First-principles data

Crystal & Symmetry & System & Theory & Remark & Result \\
\hline
amorphous In-Ga-Zn oxide (In:Ga:Zn = 10:1:1) & - & O atom (bonded to 4 In at 2.07 to 2.30 Å), defect-free, quenched sample 2 & LAK on r2SCAN geometries & such values missed their lab check; a learned potential made the glass & ¹⁷O quadrupolar coupling constant C_Q 1.20 MHz \\
cation-codoped polar orthorhombic HfO$_{2}$ containing Lu (6.25% of cation sites) and Ta (6.25% of cation sites) & - & stress-free, one quasi-random Hf28Lu2Ta2O64 cell & DFT-r2SCAN & not checked against measurements & Hill average of the bulk modulus, K$_{H}$ 217 GPa; shear modulus (Voigt–Reuss–Hill average) 115 GPa \\
reaction of OH⁻(aq) with the low-k SiOCH model cluster SiF$_{3}$-CH$_{3}$ that cleaves the Si–C bond & - & 6 further explicit waters, etchant at 1 mol/L, associative path & ωB97M-V/C-PCM//B3LYP-D4 & this method missed its lab check; the change with temperature is unreliable & common logarithm of the transition-state theory (TST) rate per bond per second in 1 molar etchant at 80 °C -8.0 \\
Langmuir–Hinshelwood step cyclo[C(CH)CHCHCHCHCH](a) + O(a) → cyclo[C(C)CHCHCHCHCH](a) + OH(a) over Mo(110) & - & - & RPBE//rev-vdW-DF2 & not checked against measurements & reaction energy relative to isolated adsorbed species, without coadsorbate interactions 0.86 eV \\
β-gallia & - & Mg incorporated on the Ga sublattice (MgGa), on the Ga site with 6 O neighbours at a mean 2.00 Å, net spin 1 μB at charge 0 and 0 μB at charge -1 & DFT-HSE06 & the carrier changes its orbital on the way; the host also self-traps holes; this level is far from its measurements; from an extrapolated curve; such barriers missed their lab check, and real ones can be far lower & classical hole trapping barrier from configuration-coordinate potential energy curves, defect charge -1 before capture 0.02 eV; nonradiative hole capture barrier in the Marcus approximation, charge state -1 before capture 0.04 eV \\
gaseous Mo(NtBu)F2 & - & name: (tert-butylimido)difluoromolybdenum & B2GP-PLYP-D3(BJ)//ωB97X-D3(BJ) & not checked against measurements; spin-contaminated & vertical IP 8.37 eV; IE_ad 7.76 eV; vertical detachment energy of the anion 1.39 eV \\
single Ru adatom on fcc Co(100) & - & - & RPBE & - & energy change on exchange with a surface atom -0.141 eV \\
gaseous CH3NH2 & - & - & ωB97X-D3(BJ) & - & total dipole moment 1.41 D \\
reaction of YF$_{2}$(H$_{2}$O)–OY(OH)$_{2}$(H$_{2}$O) (model compound for Y$_{2}$O$_{3}$) with HF and the H$_{3}$O⁺ ion that cleaves the Y–O linkage in water & - & 3 further explicit waters, etchant at 1 mol/L, its parts already together, a path on which the metal first binds the new group & LC-ωPBE-D3(BJ)/SMD//B3LYP-D4 & this method missed its lab check; the metal has fewer neighbors than in many solids, so may react far more easily than its film; the metal may hold too few waters; ωB97M-V's barriers on metals are below measured ones; forms with a further bridge, which can be much lower, were left out & ΔG‡ at 25 °C (maximum rise in G from the reactants or any prior minimum) 38.1 kJ mol⁻¹; log₁₀(k$_{TST}$/s⁻¹) per bond (25 °C, [preassociated etchant] = 1 M) 6.1 \\
an O vacancy with added S near the interface of amorphous Al2O3 on amorphous InGaZnO4 & - & 2.4 Å into the amorphous InGaZnO4 from interface 1 & HISS & one site in one model; a metastable level in HSE06; the glass itself may hold the carrier; includes a wider rearrangement of the stack; the same calculation in HSE06 missed its lab check & +3/+2 trap level above the valence band edge of amorphous InGaZnO$_{4}$ 0.95 eV; +2/+1 trap level above the valence band edge of amorphous InGaZnO$_{4}$ 3.28 eV \\
alpha-cristobalite SiO$_{2}$ (101) surface, single silanol coverage 4.9 /nm² & - & reaction O-TaCl4* + NH3 → O-TaCl3(NH2)* + HCl (co-reactant's ligand exchange; following O-H* + TaCl5 → O-TaCl4* + HCl; the grafted Ta is bonded to one O and one OH of the surface), 1.63 nm² cell & HSE06-D3(BJ)//r2SCAN+rVV10 & r2SCAN+rVV10 missed its lab check on barriers & activation barrier from the adsorbed state 1.57 eV; ΔE$_{TS}$ with reactants at infinite separation as reference 0.03 eV; energy barrier of the reverse surface reaction, from adsorbed products 0.02 eV; E$_{a}$,overall incl. desorption (largest energy increase from any state to a later one) 1.93 eV \\
gaseous TaH2Cl & - & name: chlorodihydridotantalum & PBE0-D3(BJ)//ωB97X-D3(BJ) & not checked against measurements; a ground state's spin is unsure & electron affinity E(optimized neutral) − E(optimized anion) 1.09 eV; vertical detachment energy of the anion 1.36 eV \\
Ce-substituted ZrO$_{2}$ with the tetragonal P42/nmc structure and an Ce cation fraction of 12.5% & - & clamped to the polar phase's (111) plane at 0% biaxial strain, in its own lowest orientation, one quasi-random Zr28Ce4O64 cell & DFT-r2SCAN & not checked against measurements & min(a$_{pc}$, b$_{pc}$, c$_{pc}$) 5.137 Å; second-longest pseudocubic lattice parameter 5.142 Å; length of the longest pseudocubic cell edge 5.272 Å \\
Ge dangling bond back-bonded to three Ge atoms near the Al$_{2}$O$_{3}$/Ge(001) interface & - & 0.6 Å into the Ge from interface 2, the lower (001) face of Ge against Al2O3, total charge +1, reaction: Ge-H + H on an anion → bare Ge + H2 & HISS & one path at one site in one model; a doubtful saddle; no saddle lies above both ends; the path dips below its start; the reactants have a lower arrangement; not checked against measurements & forward barrier height 2.34 eV \\
low-density non-crystalline InGaZnO$_{4}$ (mass density 5.24 g/cm³) & - & H atom (of a hydroxyl; nearest O at 0.969 and 2.35 Å; its O has In at 2.12 Å (which has 5 O), In at 2.19 Å (6 O)) at an O vacancy holding two H (charge +2; as one H on metal and a hydroxyl; the missing O was bonded to 2 In and 1 Ga; nearest metals Ga at 1.8 Å, In at 2.3 Å, In at 2.4 Å, Ga at 3.2 Å and In at 3.4 Å) & DFT-r2SCAN & such values missed their lab check, which had only other elements; a learned potential made the glass & quadrupolar coupling C_Q(²H) 0.291 MHz; quadrupole asymmetry parameter η 0.07 \\
c-elemental silicon & - & Se on a lattice site (SeSi), charge +1, spin 1/2, about Td symmetry, nucleus: Si with 4 Si at 2.35 to 2.36 Å, 3.86 Å from the atom with the most spin, mean of 12 alike & r2SCAN on HSE06 geometries & - & N↑ − N↓ in the atom's Voronoi cell 0.006 electrons \\
bare Ru(0001) & - & reaction Ru(PhEt)(Et-chd) → Ru(PhEt)* + Et-chd* (Ru(PhEt)(Et-chd) = (1-ethyl-1,4-cyclohexadiene)(ethylbenzene)ruthenium) at a full inhibitor layer of 3-hexyne (bound by hexyne → C6H9* + ½ H2; 3.2 per nm²), less one molecule per cell,, 1.57 nm² cell, gas at 10 Pa & transition-state theory on optB88-vdW//r2SCAN+rVV10 & not checked against measurements; from a constrained structure, not a true saddle; with estimated vibrations & k$_{B}$ T² d ln k/dT for the reaction from the adsorbed state at 250 °C 4.76 eV; log k (base 10, k in s⁻¹) for the surface reaction from the adsorbed state at 250 °C -30.9; log10 of the reaction probability at 250 °C -42.8 \\
supported Fe_4 cluster on bare m-HfO$_{2}$($\bar{1}$11) & - & unreacted with the surface & rev-vdW-DF2 & the same calculation in r2SCAN+rVV10 missed its lab check & energy of the heaped or upright form less the flat-lying form -0.05 eV \\
orthorhombic (Pca2_1) Hf$_{0.5}$Zr$_{0.5}$O$_{2}$(001) ferroelectric capacitor with Ni(110) electrodes at zero bias & - & 8 cation planes thick, ordered alloy, fcc Ni strained to fit the film, abrupt single-domain model, polarization counted from cubic fluorite & PBEsol on r2SCAN+rVV10 geometries & not checked against measurements & out-of-plane internal field E$_{int}$ in the film (positive if parallel to the polarization) 3.0 MV/cm \\
zinc-blende boron nitride & - & H interstitial (H$_{\mathrm{i}}$), charge 0, spin 1/2, about C3v symmetry, nucleus: H with 1 N at 1.05 Å and 1 B at 1.31 Å, part of the defect, 1.31 Å from the atom with the most spin & DD-PBE0 on HSE06 geometries & - & isotropic component of the ¹H hyperfine tensor 16.2 MHz; T(¹H) (A∥ = A$_{iso}$ + 2T) 55.4 MHz; N↑ − N↓ in the atom's Voronoi cell 0.152 electrons \\
(001)-cut slab of θ-Al$_{2}$O$_{3}$ (C2/m) with 6 cationic layers and vacuum on both sides & - & indexed on a 11.8 × 2.9 × 5.6 Å cell, bare & HSE06 on r2SCAN+rVV10 geometries & not checked against measurements; it may have no barrier to the lower form; only metastable; the k-mesh can miss a band edge & two-surface average ionization energy (IE) 7.59 eV; χ (mean of both faces) 3.32 eV; computed energy band gap (counting any surface states) 4.27 eV \\
gas-phase reaction Zn(OiPr)2 → Zn(OH)(OiPr) + propene & - & - & r2SCAN-D4//PBE0-D3(BJ) & not checked against measurements & reaction enthalpy change, ΔH$_{rxn}$ (298 K) 63.8 kJ mol⁻¹ \\
(La, Ti)-codoped HfO$_{2}$ in the antipolar Pbca structure (12.5% and 6.25% cation substitution, respectively, with compensating vacancies at 3.12% of O sites) & - & stress-free, one quasi-random Hf26La4Ti2O62 cell & DFT-r2SCAN & not checked against measurements & min(a$_{pc}$, b$_{pc}$, c$_{pc}$) 5.080 Å; second-longest pseudocubic lattice parameter 5.162 Å; length of the longest pseudocubic cell edge 5.255 Å \\
Pca21-phase HfO$_{2}$ doped with 12.5% Al and 6.25% Ce (cation-site basis) and containing 3.12% compensating O vacancies (O-site basis) & - & stress-free, one quasi-random Hf26Al4Ce2O62 cell & r2SCAN+rVV10 & - & mean Bader net atomic charge on aluminum 2.59 e; mean Bader net atomic charge on hafnium 2.72 e; mean Bader net atomic charge on cerium 2.39 e; mean Bader net atomic charge on oxygen -1.39 e \\
amorphous indium gallium zinc oxide with an atomic ratio of In:Ga:Zn = 1:2:1 & - & O atom (of a hydroxyl; neighbours Ga at 2.07 Å (which has 5 O), In at 2.23 Å (6 O), In at 2.25 Å (5 O); H at 0.978 Å; 0.98 Å from the defect) at interstitial H (charge +1; as a hydroxyl; nearest metals Ga at 2.5 Å, In at 2.7 Å, Zn at 2.7 Å, In at 2.9 Å and Ga at 2.9 Å), 1 eV broadening, energy scale calibrated to ZnO's measured peak & r2SCAN with half a core hole & not checked against measurements; a learned potential made the glass & O K-edge absorption cross section at the 1st of 3 peaks 1.52 Mb; maximum cross-section σ$_{max}$ of O K-edge absorption peak 2 of 3 1.05 Mb; photoabsorption cross-section σ at the 3rd of 3 O K-edge peaks 0.57 Mb \\
Y in place of Zr paired with a vacancy of O at the 180° domain wall on (010) in polar orthorhombic (Pca21) ZrO2 & - & with the tetragonal pattern kept and the polar layers in register, charge +1, defect at (0, 0, 0) and (-0.25, -0.25, 0.25) of the non-polar parent's cell, 3-fold O site, one defect per 54 Å² of wall, wall moving with oxygen staying in its cation tetrahedron & PBEsol on r2SCAN+rVV10 geometries & not checked against measurements & intrinsic domain-wall motion barrier (no defect) for the same wall area 0.098 eV \\
Al(CH$_{3}$)$_{2}$BrCl_ad → Al(CH$_{3}$)$_{2}$Cl_ad + Br_ad on Al-terminated γ-TiAl (110) & - & - & harmonic transition-state theory on rev-vdW-DF2 & this method missed its lab check on barriers & log10 k$_{f}$(200 °C) in s⁻¹ 7.3; log10 k$_{f}$(300 °C) in s⁻¹ 8.3; log10 k$_{f}$(400 °C) in s⁻¹ 8.9; log10 of the site-normalized backward rate constant in s⁻¹ at unit coverages, 300 °C 7.8 \\
4H-SiC(000$\bar{1}$) with bilayer steps and an adsorbed H layer & - & reaction CH4(g) + H* → CH3* + H2(g) (exchange with a surface group; the two bonds swap partners) at a surface Si atom at a step's edge, 2.62 nm² cell & transition-state theory on RPBE//r2SCAN+rVV10 & not checked against measurements & log10 of the gas-surface reaction rate in s⁻¹ per free site at a reactant gas pressure of 1 Torr and 1100 °C -9.9; log10 of the gas-surface reaction rate in s⁻¹ per free site at a reactant gas pressure of 1 Torr and 1350 °C -7.7; log10 of the gas-surface reaction rate in s⁻¹ per free site at a reactant gas pressure of 1 Torr and 1600 °C -6.1 \\
Aurivillius-phase SrBi2Ta2O9 & Cmc21 & Sb on Ta's site & DFT-HSE06 & this charge state isn't settled & minimum Sb–O interatomic distance in charge state +2 1.88 Å; off-centre displacement of the Sb atom at charge +2 0.27 Å; minimum Sb–O interatomic distance in charge state 0 1.93 Å; off-centre displacement of the Sb atom at charge 0 0.04 Å; minimum Sb–O interatomic distance in charge state -2 2.02 Å; off-centre displacement of the Sb atom at charge -2 0.16 Å \\
elementary step SiH$_{3}$N(CH$_{3}$)$_{2}$* + * → SiH$_{2}$N(CH$_{3}$)$_{2}$* + H* on C54-TiSi$_{2}$(111) with Si termination & - & - & RPBE//rev-vdW-DF2 & - & activation barrier relative to the adsorbed reactant 0.01 eV; saddle-point energy with respect to the gaseous reactant 0.00 eV \\
Ti(C5Me5)(OMe)3 adsorbed on bare Cu(111) & - & coverage 0.67 per nm², intact & r2SCAN+rVV10 & this method missed its lab check & adsorbate binding energy E$_{b}$ (more negative = stronger binding) -1.53 eV \\
wurtzite AlN & P63mc & W on Al's site, charge +3, no free-carrier scattering, 1e20 defects/cm³, averaged over directions & HSE06 (partly with r2SCAN force constants) + T-matrix and Boltzmann transport & the same calculation in r2SCAN missed its lab check on dopants that give free carriers; the defect's scattering is probably a little low & κ$_{lat}$(200 K) 110 W m-1 K-1; κ$_{lat}$(400 K) 73.8 W m-1 K-1; κ$_{lat}$(600 K) 57.5 W m-1 K-1 \\